Calculations on adsorbed H$_{2}$ on Ir(111) with preadsorbed Zn at 15.5 atoms/nm² (1.03 nm² cell) with rev-vdW-DF2 (remark: this method missed its lab check on clean surfaces) yield an adsorption energy (negative if bound) of -0.03 eV and a change in adsorption energy from the clean surface (positive if weaker) of 0.01 eV. Calculations on rutile-structured TiO$_{2}$ with Ti-site co-substitution of 2 Mg and 4 Ta per 12-f.u. supercell (lowest arrangement found, stress-free, space group Cmmm, the ideal rutile cell's axes a ≤ b, single domain at 0 K and fixed strain) with GGA-PBEsol (remark: the same calculation in r2SCAN+rVV10 missed its lab check; undoped rutile TiO2 comes out much too soft) yield a lowest principal static permittivity of 123, a middle principal static permittivity of 150 and a highest principal static permittivity of 299. With rev-vdW-DF2, we obtain for an ordered monolayer of the thiol C6H6S (R-SH → RS* + ½ H2, R = phenyl) on bare Mo(110) (4.09 molecules per nm², 2 per cell) (remark: this kind of calculation missed its lab check; such changes were mostly too negative) a change in work function on coating of -1.73 eV. Calculations on a free-standing Hf$_{0.5}$Zr$_{0.5}$O$_{2}$ slab (parent phase: polar orthorhombic Pca21, orientation: (111), cation layers: 3) (polar axis c, Hf and Zr in alternate planes, with 4 H2O taken up on each face per 45 Å² cell) with r2SCAN on r2SCAN+rVV10 geometries (remark: not checked against measurements) yield an energy of the crystal that it was cut from relative to the bulk monoclinic (P21/c) phase of 54.6 meV per cation. With PBEsol ΔSCF on r2SCAN+rVV10 geometries, we obtain for a Cl atom (in Cl2HfO; bonded to Hf; accepting an H bond from O; one of 2 alike) of the adsorbed product of the step O-HfCl3* + O → O-HfOCl2* + Cl (earlier: HfCl4 binds at O-H and loses Cl as HCl) on α-cristobalite SiO$_{2}$(101) slab with single (Q3) silanols at a coverage of 4.9 nm⁻² (coverage 0.61 per nm²) (remark: not checked against measurements; the product may have lower forms) a core-level Cl 2p3/2 binding-energy shift (relative to Cl bonded to Hf in gaseous HfCl4) of -1.11 eV. With DD-PBE0 on HSE06 geometries, we obtain for interstitial Ni in wurtzite GaN (P63mc) (charge +1, spin 1/2, about Cs symmetry, nucleus: Ga with 4 N at 1.93 to 1.95 Å, 3.84 Å from the atom with the most spin) (remark: the isotropic part lacks core polarization) an isotropic ⁶⁹Ga hyperfine coupling a of -13.2 MHz and an axial ⁶⁹Ga hyperfine coupling b (A∥ = a + 2b) of -0.52 MHz. Calculations on an O atom (bonded to 1 In, 1 Ga and 1 Zn; 2.56 Å from the defect) at an O vacancy (charge +2; the missing O was bonded to 2 In and 1 Zn; nearest metals In at 2.1 Å, In at 2.4 Å, Zn at 2.7 Å, Ga at 3.1 Å and Zn at 3.4 Å) in amorphous In-Ga-Zn oxide (In:Ga:Zn = 2:1:2) with LAK on r2SCAN geometries (remark: such values missed their lab check; a learned potential made the glass; the sign means little, as η is near 1) yield a quadrupole coupling C_Q of ¹⁷O of -5.00 MHz. Calculations on Cu(111) with adsorbed SiHCl$_{2}$ with rev-vdW-DF2 (remark: this method missed its lab check) yield a formation energy (against HCl(g), SiH4(g) and H2(g)) of -2.23 eV. With r2SCAN meta-GGA, we obtain for the 12 O atoms (those within 4 Å of the defect) at an O vacancy (charge 0; the missing O was bonded to 2 In and 1 Zn; nearest metals Zn at 1.7 Å, In at 1.9 Å, In at 2.1 Å, In at 3.3 Å and Zn at 3.5 Å) in amorphous In-Ga-Zn oxide (In:Ga:Zn = 2:1:3) (remark: not checked against measurements; a learned potential made the glass; it may ionize in a larger cell) a mean initial-state O 1s binding-energy shift (relative to the same atoms without the defect) of 0.11 eV. With harmonic transition-state theory on r2SCAN+rVV10//rev-vdW-DF2, we obtain for the MoSi$_{2}$(10$\bar{1}$1) surface reaction MoOBr* → MoO* + Br* (hexagonal crystal structure, Si-terminated slab) (remark: the same calculation in rev-vdW-DF2 missed its lab check on barriers; the surface itself rearranges) a log10 of the forward rate constant in s⁻¹ (200 °C) of 4.1, a log10 of the forward rate constant in s⁻¹ (300 °C) of 5.5, a log10 of the forward rate constant in s⁻¹ (400 °C) of 6.6 and a log10 of the backward rate constant in s⁻¹ (300 °C, per site at unit coverages) of 8.0. Calculations on O interstitial segregant at the (112)[1$\bar{1}$0] symmetrical tilt grain boundary in C11b-type WSi$_{2}$ (most stable site, one solute atom per 0.82 nm²) with r2SCAN meta-GGA yield a shortest O-Si distance from the solute of 1.67 Å, a shortest O-W distance from the solute of 2.06 Å, a Bader charge of the O solute of -1.52 e and a Voronoi volume of the O solute of 11.7 Å³. Calculations on a Ga atom (bonded to 4 O at 1.81 to 1.89 Å) in amorphous InGaZnO4 (cooled at 3 K/ps) (defect-free, quenched sample 2) with LAK on r2SCAN geometries (remark: such values missed their lab check; a learned potential made the glass) yield a quadrupole coupling C_Q of ⁷¹Ga of 8.8 MHz. Calculations on a Ga atom (bonded to 3 C, and to 2 Ni of the surface) of intact adsorbed GaMe3 on bare NiSi (010) substrate (Pnma axes, b < a, c) (coverage 0.89 per nm²) with RPBE ΔSCF on r2SCAN+rVV10 geometries (remark: not checked against measurements; the thin slab distorts; the surface is metastable, as it has a lower form; at best metastable, as a reacted form is lower) yield a core-level Ga 2p3/2 binding-energy shift (relative to Ga bonded to 3 C in gaseous GaMe3, after adding the adsorbate-free surface's work function) of -2.32 eV. With HSE06 on r2SCAN+rVV10 geometries, we obtain for polar orthorhombic (Pca21) ZrO2 with Ba on 3.12% of the cation sites and compensating vacancies on 1.56% of the O sites (clamped to the polar phase's (111) plane at +1% biaxial strain, in its own lowest orientation, one quasi-random Zr31BaO63 cell) (remark: not checked against measurements) a theoretical band gap (counting any defect levels) of 5.29 eV. With r2SCAN+rVV10, we obtain for the reaction Al* + 3 F* + H(Me2amd)(g) → Al vacancy + AlF2(Me2amd)(g) + HF(g) (Me2amd = N,N'-dimethylacetamidinate) at a top Al atom (originally bonded to 3 O and 3 F) on F-terminated α-Al$_{2}$O$_{3}$(0001) (15.3 F/nm²) (1.37 nm² cell) (remark: this method missed its lab check on which materials etch) an overall reaction energy per atom removed of 4.44 eV. With ωB97M-V//ωB97X-D3(BJ), we obtain for the gas-phase dissociative electron attachment e⁻ + C5F12 → CF3CF2CFCF2CF3⁻ + F (parent molecule: perfluoropentane) (remark: not checked against measurements) a thermochemical threshold energy at 0 K of 2.07 eV. Calculations on the substitutional-interstitial Si-O pair (Si on the Al site) in Al (Fm$\bar{3}$m) (108-site supercell) with PBEsol on rescaled r2SCAN geometries (remark: not checked against measurements; takes r2SCAN's k-mesh correction, which is too large for this functional; may not be converged with the k-mesh) yield a binding energy (of the most stable configuration found, positive if they attract) of 0.022 eV. With HSE06 on r2SCAN geometries, we obtain for an O vacancy (charge +1; the missing O was bonded to 1 Ga and 2 Zn; nearest metals Zn at 1.7 Å, Ga at 1.9 Å, Zn at 2.1 Å, Ga at 3.1 Å and Ga at 3.4 Å) in amorphous gallium zinc oxide with an atomic Ga:Zn ratio of 1:1 (remark: not checked against measurements; a learned potential made the glass; this form is never the stable one in HSE06) a standard deviation of the whole ESR pattern from In, Ga and H hyperfine splittings of 44.7 mT, a standard deviation of the whole ESR pattern from In, Ga and H hyperfine splittings (without the nucleus that adds most) of 2.4 mT and a participation ratio of the spin (as a share of a cell of about 160 atoms) of 0.043. Calculations on the Σ5 (310)[001] symmetric tilt grain boundary in rutile SnO2 with r2SCAN meta-GGA (remark: not checked against measurements) yield a work of separation of 1.94 J/m². With ωB97M-V//ωB97X-D3(BJ), we obtain for gaseous Al(OSiH3) (name: (siloxo)aluminium) a Al 3s share of the orbital emptied by vertical ionization of 73 %, a Al 3p share of the orbital emptied by vertical ionization of 13 %, a O 2p share of the orbital emptied by vertical ionization of 6 % and a root-mean-square radius of the orbital emptied by vertical ionization of 1.6 Å. With r2SCAN + spin-orbit coupling + Boltzmann transport with a constant mean free path, we obtain for MgNiGe (Pnma) (r2SCAN structure, axes b < a < c) (remark: the same calculation in r2SCAN missed its lab check; the mean Hall coefficient's sign depends on the scattering that is assumed; so anisotropic that a polycrystal's value can lie far from the mean) an ordinary weak-field Hall coefficient at 295 K (negative if electron-like) (field along a) of -1.05 ×10⁻¹⁰ m³/C, an ordinary weak-field Hall coefficient at 295 K (negative if electron-like) (field along b) of -0.114 ×10⁻¹⁰ m³/C, an ordinary weak-field Hall coefficient at 295 K (negative if electron-like) (field along c) of -0.342 ×10⁻¹⁰ m³/C and an ordinary weak-field Hall coefficient at 295 K (negative if electron-like) (averaged over directions) of -0.502 ×10⁻¹⁰ m³/C. With r2SCAN meta-GGA, we obtain for interstitial H in RuSi (Pm-3m) (remark: not checked against measurements) a formation energy relative to that of H's most stable site (extreme Ru-rich limit, where a native defect costs no energy) of 1.09 eV, a formation energy relative to that of H's most stable site (extreme Si-rich limit, where a native defect costs no energy) of 0.99 eV and a formation energy relative to that of H's most stable site (chemical potentials midway between their two extremes) of 0.72 eV. Calculations on the Pt(111)/wz-Al$_{0.67}$Sc$_{0.33}$N(0001)/Pt(111) heterostructure under short-circuit conditions (8 cation planes thick, ordered alloy with zigzag chains of the rarer cation, fcc Pt strained to fit the film, abrupt single-domain model, with 1/3 N added for each outermost cation at its top interface) with r2SCAN+rVV10 (remark: not checked against measurements; such voltages were far off in lab checks, mostly with the wrong sign) yield a built-in voltage (top electron barrier minus bottom, at zero displacement field) of 0.25 V. Calculations on a B monovacancy in c-BAs (net spin 2 μB at charge -1 and 1 μB at charge -2) with HSE06 hybrid DFT (remark: the spin is unsure; such values missed their lab check) yield an emission width at 0 K (electron capture at charge -1) of 0.09 eV. Calculations on the aqueous equilibrium [Ba(NH3)(H2O)8]²⁺ ⇌ [Ba(NH3)(OH)(H2O)5]⁺ + 2 H2O + H⁺ with ωB97M-V/SMD//B3LYP-D4 with 12 explicit outer waters (remark: this method missed its lab check; the method's mean absolute error on like measurements is 1.6 log units) yield a pKa at 25 °C of 14.4 and a standard Gibbs energy of reaction at 25 °C of 82.0 kJ/mol. Calculations on the etch step (*Si)2SiF2 → the surface without it + SiF2(g) (SiF2 leaving; once the site has reacted with 1 F2) on Si(100)-(2×1):F with one F on each dimer atom (1.18 nm² cell) with HSE06-D3(BJ)//r2SCAN+rVV10 (remark: r2SCAN+rVV10 missed its lab check on barriers; the saddle may be that of another motion) yield an activation barrier of 2.91 eV, a reverse barrier (from the adsorbed products) of 0.13 eV and an overall barrier (largest rise from any state to a later one, desorption included) of 3.28 eV. With r2SCAN+rVV10, we obtain for anatase TiO2 with 1 Pb for Ti and 2 interstitial H in 8 formula units (lowest arrangement found, stress-free, space group P2) (remark: not checked against measurements) an effective coordination number of Pb of 5.9, a largest displacement of Pb from its ideal site of 0.16 Å, a largest displacement of O from its ideal site of 1.01 Å, a mean bond length of H of 0.975 Å, a shortest bond of H of 0.975 Å and an effective coordination number of H of 1. With PBE0-D3(BJ) on r2SCAN+rVV10 geometries, we obtain for the reaction Si-F + HBr → Si-Br + HF of one molecule with one Si-F bond in FSG (SiOF) with 7 at.% F (modeled as Si$_{36}$F$_{8}$O$_{68}$) (lowest found in a search over such bonds) (remark: barely checked against measurements; the glass is a bond-switching model; probably about 0.2 eV too low, to judge by coupled cluster on molecules) a transition-state energy (relative to the free gas and the empty glass) of 1.43 eV. With r2SCAN meta-GGA, we obtain for GaAs (F-43m) with 6.25% of the As atoms replaced by C (1.4×10²¹ cm⁻³) (periodic array of neutral dopants, at the undoped r2SCAN lattice, no spin-orbit coupling) (remark: the same calculation in HSE06 missed its lab check) a rise of the absorption edge (undoped host with as many holes in rigid bands) of 0.641 eV, an optical effective mass (undoped host with as many holes in rigid bands) of 0.435 m_e and a unscreened plasma energy (undoped host with as many holes in rigid bands) of 2.09 eV. With r2SCAN + Landauer transport, we obtain for the Σ3 (112) symmetric tilt grain boundary about the [1$\bar{1}$0] axis in CsCl-type RuAl, with W substituting for Ru (4.59 solute atoms per nm²) (remark: this method missed its lab check on pure metals' clean boundaries; the solute changed the boundary's structure; may not be converged) a specific resistance added to the clean boundary's of 0.814 fΩ m², a specific resistance of 1.47 fΩ m², a mean electron reflection probability of 66.7 % and a Landauer conductance per area of 0.4544 ×10¹⁵ S/m². Calculations on a H–P defect pair ($\mathrm{H_{i}}$–$\mathrm{P_{Si}}$) in beta-Si$_{3}$N$_{4}$ (net spin 0 μB at charge +2 and 1 μB at charge +1, in a metastable form at charge +1) with r2SCAN meta-GGA (remark: one charge is never the lowest (negative U); the pair isn't bound at some charges; this method missed its lab check) yield a transition level above valence band (+2/+1) of 3.45 eV and a transition level below conduction band (+2/+1) of 1.54 eV. Calculations on [CaCl(H$_{2}$O)$_{6}$]⁺ dissolved in water (pentagonal bipyramidal, singlet) with B3LYP-D4/C-PCM with no outer waters yield a highest harmonic wavenumber of 3852 cm-1.